r²SCAN+rVV10 gives a free-standing (-201) film of 6 cation layers cut from θ (C2/m) Al2O3 (indexed on a 11.8 × 2.9 × 5.6 Å cell, 2×1 cell, with 4 H2O taken up on each face per 41 Å² cell) (remark: not checked against measurements) an average net Bader charge of surface H2O not coordinated to any cation of 0.00 e.
r²SCAN+rVV10 gives a free-standing (100) film of 6 cation layers cut from rutile (P42/mnm) GeO2 (2×2 cell, with 5 H2O taken up on each face per 51 Å² cell) (remark: not checked against measurements) an average net Bader charge of surface H2O not coordinated to any cation of 0.01 e.